Calculated properties

We ran GGA-PBEsol on MnCoNi₆ (No. 123) (uniaxially strained by +2% along [001]) and found that its mean transverse strain is -0.703 %.
We ran GGA-PBE on ScAlO₃ (No. 161) (uniaxially strained by +1.2% along [112̄0]) and found that its mean transverse strain is -0.362 %.
When Hf₂Ti₂C₃N (No. 166) (uniaxially strained by +1.5% along [0001]) is calculated with GGA-PBE, the mean transverse strain is -0.277 %.
When ordered Ge₁.₅Si₁.₅N₄ (No. 174) (uniaxially strained by -2% along [0001]) is calculated with GGA-PBE, the mean transverse strain is 0.389 %.
We ran DFT-LDA on LiGaO₂ (No. 123) (uniaxially strained by +1.6% along [001]) and found that its mean transverse strain is -0.347 %.
When SiC (No. 156) (uniaxially strained by +1% along [0001]) is calculated with GGA-PBEsol, the mean transverse strain is -0.090 %.
When ordered W₀.₅Mo₀.₅O₂ (No. 187) (uniaxially strained by +1% along [11̄00]) is calculated with PBE+D3(BJ), the mean transverse strain is -0.223 %.
When TiVO₄ (No. 119) (uniaxially strained by +1% along [001]) is calculated with GGA-PBE, the mean transverse strain is -0.285 %.
We ran GGA-PBEsol on SnSeN₂S (No. 119) (uniaxially strained by +2% along [110]) and found that its mean transverse strain is -0.574 %.
We ran DFT-LDA on ZrTa₃AlC₅ (No. 160) (uniaxially strained by -2.25% along [0001]) and found that its mean transverse strain is 0.519 %.
When VMoN2 (P-3m1) (+3% uniaxial strain along [0001]) is calculated with r²SCAN, the mean transverse strain is -0.685 %.
We ran GGA-PBEsol on trigonal Te (No. 152) (uniaxially strained by +2.25% along [11̄00]) and found that its mean transverse strain is -0.573 %.